Computed values

AlTi₆P₂ (P6̄2m, No. 189)
functional: DFT-r2SCAN
resistivity times mean free path along worst axis: 43.3 ×10⁻¹⁶ Ω m²

Y4As2PSe (P2/m)
functional: DFT-r2SCAN
resistivity times mean free path along worst axis: 27.2 ×10⁻¹⁶ Ω m²

Ga₂AuCuHf₂ (P3m1, No. 156)
functional: DFT-r2SCAN
resistivity times mean free path along worst axis: 49.6 ×10⁻¹⁶ Ω m²

Pt₃Y₂Ge (R3̄m, No. 166)
functional: DFT-r2SCAN
resistivity times mean free path along worst axis: 25.7 ×10⁻¹⁶ Ω m²

SnPd₄Sc (C2/m, No. 12)
functional: DFT-r2SCAN
resistivity times mean free path along worst axis: 14.2 ×10⁻¹⁶ Ω m²

Sc₄GeTe₂S (P2/m, No. 10)
functional: DFT-r2SCAN
resistivity times mean free path along worst axis: 52.3 ×10⁻¹⁶ Ω m²

CrSr₂N₃ (Cmcm, No. 63)
functional: DFT-r2SCAN
resistivity times mean free path along worst axis: 153 ×10⁻¹⁶ Ω m²
spin polarisation of current: 6 %

Rh₂ZrMg₃ (Amm2, No. 38)
functional: DFT-r2SCAN
resistivity times mean free path along worst axis: 45.8 ×10⁻¹⁶ Ω m²